Simulation summary

When a neutral O vacancy (next to 1 Ti) in K2TiFeO6 (P4mm) (40-atom cell, from the pure elements) is calculated with r2SCAN meta-GGA (remark: doubtful), the formation energy E<sub>f</sub> is 0.85 eV. We ran AM05 on a neutral vacant calcium site in SnGa<sub>3</sub>Au<sub>4</sub>Ca<sub>2</sub> (#115) (30 atoms per supercell, pure elements as reference) (remark: doubtful: it includes the strain energy of another functional's geometry) and found that its formation energy E<sub>f</sub> is 3.57 eV. When a neutral lanthanum-on-calcium antisite in ZnLa<sub>2</sub>Ca (#123) (32 atoms per supercell, pure elements as reference) is calculated with PET-OMat-S (machine-learned potential), the formation energy E<sub>f</sub> is 0.03 eV. When a neutral Cd vacancy (site 4 of 4) in MgCd4Hg3S8 (P3m1) (48-atom cell, from the pure elements) is calculated with r2SCAN meta-GGA, the formation energy E<sub>f</sub> is 4.55 eV.